Task: estimate the harmonic transition-state theory on optB88-vdW//rev-vdW-DF2 result for the reaction MoHCp2* → MoCp2* + H* on Mo(321) (remark: the same calculation in rev-vdW-DF2 missed its lab check on barriers).
Answer: log10 of the forward rate constant in s⁻¹ (200 °C) 12.6, log10 of the forward rate constant in s⁻¹ (300 °C) 12.6, log10 of the forward rate constant in s⁻¹ (400 °C) 12.6 and log10 of the backward rate constant in s⁻¹ (300 °C, per site at unit coverages) 10.4

Task: estimate the harmonic transition-state theory on r²SCAN+rVV10//rev-vdW-DF2 result for the reaction Ru(cyclo[C(CH2CH3)CCHCHCH])* → Ru* + cyclo[C(CH2CH3)CCHCHCH]* on Ru(10-15) (remark: the same calculation in rev-vdW-DF2 missed its lab check on barriers; no saddle, and the path may rise further).
Answer: log10 of the forward rate constant in s⁻¹ (200 °C) 3.9, log10 of the forward rate constant in s⁻¹ (300 °C) 5.5, log10 of the forward rate constant in s⁻¹ (400 °C) 6.6 and log10 of the backward rate constant in s⁻¹ (300 °C, per site at unit coverages) 4.8